Simulation summary

| Crystal | Symmetry | Case | Functional | Remark | Result |
|---|---|---|---|---|---|
| bare wurtzite ZnO(10-10) | - | ordered monolayer of the carboxylic acid C19H38O2 (R-COOH → RCOO* + H*, R = octadecyl, H* on a surface anion), 4.47 molecules per nm², 3 per cell | rev-vdW-DF2 | this kind of calculation missed its lab check; such changes were mostly too negative | work function shift ΔΦ on coating (vacuum-level step, excluding band bending) -0.60 eV |
| pristine titanium (0001) substrate | - | surface Ti atom (bonded to H and 9 Ti, and to C of the adsorbate; 0.1 Å above the adsorbate-free surface's top heavy atom) beside reacted SiMe3(NMe2) (split into C5H14NSi (on Ti) and H (on Ti)), adsorption density 0.84 nm⁻² | r2SCAN ΔSCF on r2SCAN+rVV10 geometries | its lab check passed, but had no case like this; other products may be lower | Ti 2p3/2 core-level binding energy (CLBE, Fermi-level reference, aligned to one measured peak) 453.77 eV; Ti 2p3/2 relative binding energy (substrate line set to zero) 0.04 eV; initial-state part of BE(Ti 2p3/2) − BE(substrate Ti 2p3/2) 0.18 eV; Ti 2p3/2 final-state shift vs. the substrate line -0.14 eV |
| AlSb | F-43m | recoiling Al atom, bonded to 4 Sb, 144-atom cell at 0 K, kicked along [-1 0.15 0.55], 46° from pointing at a bonded neighbour, on a line that passes 1.2 Å from the Sb atom 5.0 Å ahead, one trajectory after a recoil of 20.6 eV | HSE06 on r2SCAN geometries | not checked against measurements | stored defect energy after relaxation 4.93 eV |
| gaseous CF3CH2OCF2CHF2 | - | name: 1,1,2,2-tetrafluoroethyl 2,2,2-trifluoroethyl ether | binary-encounter-Bethe (BEB) theory on G0W0 levels//ωB97X-D3(BJ) | not checked against measurements | peak position of the electron-impact ionization cross section 112 eV |
| CuCl(110) | - | reaction Cu* + Cl* + HCOOH(g) → Cu(HCOO)* + HCl(g) at a top Cu atom (originally bonded to 3 Cl), 1.60 nm² cell | HSE06-D3(BJ)//r2SCAN+rVV10 | not checked against measurements; the whole slab distorted, so it may not be the real surface | reaction energy of ligand uptake 1.04 eV |
| beta-Si₃N₄ | - | (C_Si–Ge_Si) defect complex, spin magnetic moments of 1 and 0 μB in charge states -1 and -2, respectively | DD-r2SCAN | such values missed their lab check | vertical optical emission energy, conduction band to defect, charge -1 before capture 0.53 eV; vertical optical ionization energy, electron to the conduction band, initial charge state -2 4.12 eV; vertical emission energy for radiative capture of a hole by the defect in charge state -2 2.83 eV; vertical absorption energy for exciting a valence band electron to the defect at charge -1 6.42 eV |
| reaction NiCl2* + SiH3* → NiCl* + SiH3Cl* on Ni/Si-terminated NiSi(010) (axes b < a < c) | - | - | r2SCAN+rVV10//rev-vdW-DF2 | this method puts whole depositions too far uphill; a pose with a barely broken bond is lower | ΔE of reaction with adsorbates at infinite separation -0.02 eV |
| tetragonal Ta | P4₂/mnm | Zn_Ta, most stable of the symmetry-inequivalent sites | PBEsol on r2SCAN geometries | not checked against measurements | E_sol(Zn) vs. bulk Zn -0.05 eV |